Computed values

Hf2Ti2CN3 (P4/mmm), O substituting for C, 1 in 4 | r²SCAN | density of electronic states g(E) within roughly 0.4 eV on either side of the Fermi level 0.365 states/eV per atom
AlGa4AsSb4 (#8), neutral V_Ga center (site 4 of 4), 30-atom supercell, elemental reference states | OFR2 (remark: doubtful: it includes the strain energy of another functional's geometry) | E_f 2.5 eV